DFT results

HSE06+BSE gives double perovskite LiLa2TaO6 (remark: doubtful) a binding energy of the lowest Q = 0 exciton of 0.854 eV, an energy of the lowest optically active exciton of 4.991 eV and a refractive index at 589 nm including excitonic effects of 2.179.
DFT-PBEsol gives CuHg2AlTe4 in Pmn21, No. 31 (under uniaxial strain of -2% in the [100] direction) (remark: doubtful: the gap is so narrow that the bands may be crossed or inverted) a calculated direct band gap of 0.117 eV.
DFT-PBEsol gives Ag5SbO4Se in P4/nmm, No. 129 (at the lattice parameters of Ag5PO4Se) a DOS within ~0.4 eV of EF of 0.111 states/eV per atom.
DFT-HSE06 gives PdGe2 in Cmce, No. 64 (under uniaxial strain of +4.5% in the [001] direction) a DOS within ~0.4 eV of EF of 0.311 states/eV per atom, an energy difference ΔE with respect to the unstrained lattice of 13.59 meV/atom and a tension-positive uniaxial stress of 5.347 GPa.
DFT-PBEsol gives MgSnCSe in C2 a calculated VBM–CBM gap of 0.32 eV.
vdW-DF-cx gives Hf2ZrSiO8 in P-42m, No. 111 (remark: doubtful: it includes the strain energy of another functional's geometry) a formation energy per atom of -3.48 eV/atom.
DFT-PBEsol gives ZnSiSbP in I212121 a mean atomic volume of 22.6 Å³ per atom.
DFT (LDA) gives Ca2AsI in P3m1 (+3.38% shear strain between [0001] and [1-100]) a calculated direct band gap of 2.112 eV.
GW (G₀W₀@HSE06) predicts that Pb2CdSn2S5 in R3m has a calculated VBM–CBM gap of 0.61 eV.
DFT (LDA) gives PdSn6 in P4/mmm (remark: doubtful: it includes the strain energy of another functional's geometry) a formation energy per atom of -0.08 eV/atom.
DFT (LDA) predicts that C2P2O6S2 in C2/c, No. 15 (at 6 GPa) (remark: doubtful) has an average electron effective mass of 1.05 m_e.
HSE06+D3(BJ) predicts that Sn3S4Te2 in P3m1 has a DOS within ~0.2 eV of EF of 0.153 states/eV per atom.
MACE-MPA-0 (machine-learned potential) predicts that MnCu2 in Cmcm, No. 63 has a formation energy per atom of 0.08 eV/atom.
DFT-r2SCAN predicts that α-MoB2 in P6/mmm, No. 191 (under uniaxial strain of -1% in the [1-100] direction) has a mean ε_trans of 0.287 %.
r²SCAN+D3(BJ) predicts that C6N4 in P21/c, No. 14 has a calculated VBM–CBM gap of 2.22 eV.
DFT-PBEsol gives Sr2CuAuO4 in C2/m a lowest zone-center optical phonon frequency (negative if imaginary) of 61.58 1/cm.
DFT-PBEsol gives Hf2Ta2C3 in C2/m, No. 12 a formation energy per atom of -0.86 eV/atom.
DFT-PBEsol gives YS2 in P21/c, No. 14 (remark: without LO-TO splitting) a maximum zone-center phonon frequency (no LO-TO splitting) of 365 1/cm.
DFT-PBEsol gives CaCuTiH6 in F-43m, No. 216 a mean atomic volume of 10.6 Å³ per atom.
DFT-PBEsol gives Ni2In-type BaF2 (at 12 GPa) an average electron effective mass of 0.53 m_e.
TASK predicts that CaTiSe3 in Pm-3m, No. 221 has a DOS within ~0.2 eV of EF of 0.259 states/eV per atom.
BEEF-vdW predicts that IrCo6Pt in P-6m2, No. 187 has a net magnetic moment μ of 1.38 μB per atom.
GAM gives NpH3 in P-3m1, No. 164 (biaxially strained by +2.4% in the (0001) plane) (remark: doubtful: the average over energy may be far from the value at the Fermi level itself, and can even change the other way) a DOS within ~0.4 eV of EF of 0.980 states/eV per atom.
DFT-r2SCAN predicts that ZrPtGe2 in P4/nmm, No. 129 has a calculated VBM–CBM gap of 0.00 eV.
r²SCANh gives In3GaAl2As6 in Cm, No. 8 (biaxially strained by -1.2% in the (001) plane) a calculated VBM–CBM gap of 1.33 eV.
SevenNet-l3i5 (machine-learned potential) predicts that K7Ag5Sb4O16 in P2, No. 3 has a formation energy per atom of -1.23 eV/atom.
r²SCAN+rVV10 predicts that In5BAs6 in Pm has a reflectivity at 589 nm of 37.27 %, a RI at 589 nm of 3.797, an extinction coefficient at 589 nm of 1.097, a RI at 193 nm of 1.237 and an extinction coefficient at 193 nm of 2.478.
DFT-HSE06 gives Ni3Sn in I4/mmm, No. 139 a DOS within ~0.2 eV of EF of 0.359 states/eV per atom and a ⟨vF⟩ of 7.001 10⁵ m/s.
DFT-PBEsol predicts that Ti3Ru4Sb in R-3m, No. 166 has a formation energy per atom of -0.61 eV/atom.
As measured, unstrained RuO2 (rutile, P42/mnm) has a band gap of 0 eV (metallic, no gap). MS-B86bl predicts that RuO2 in P42/mnm (-0.5% biaxial strain in the (110) plane) has a calculated VBM–CBM gap of 0.00 eV.
BEEF-vdW gives V2TiReS8 in Pm, No. 6 a DOS within ~0.4 eV of EF of 0.516 states/eV per atom.
HSE06+BSE predicts that He in Im-3m, No. 229 (at 1.5 GPa) has a binding energy of the lowest Q = 0 exciton of 5.542 eV, an energy of the lowest optically active exciton of 16.20 eV and a refractive index at 589 nm including excitonic effects of 1.178.